Compound & Space group & Theory & Remark & Bulk modulus B [GPa] \\
\hline
TaMo3CN & Imm2 & PET-OMAD-S (machine-learned potential) & - & 263 \\
orthorhombic Ba2ZnO3 & #62 & rigid-ion Morse (force field) & - & 68 \\
trigonal In5AlSb5As & #156 & GGA-PBEsol & - & 46 \\
HfTiAsP & P-6m2 & GGA-PBEsol & - & 143 \\
tetragonal Ta2RuNiSn2 & #122 & GGA-PBEsol & - & 174 \\
rhombohedral MgZr2C & #166 & GGA-PBEsol & - & 92 \\
rhombohedral RbHg4P2Bi & #166 & GGA-PBEsol & - & 37 \\
rhombohedral ordered In0.25Al0.75As0.25Sb0.75 & #160 & PET-OMAD-S (machine-learned potential) & - & 50 \\
hexagonal YAgSi & #187 & SevenNet-l3i5 (machine-learned potential) & - & 79 \\
tetragonal ordered AgIn0.5Ga0.5Te2 & #121 & GGA-PBEsol & - & 47 \\
orthorhombic Ca2FeO3 & #71 & r²SCAN & doubtful & 99 \\
rhombohedral Cs3AsS3 & #160 & GGA-PBEsol & - & 14 \\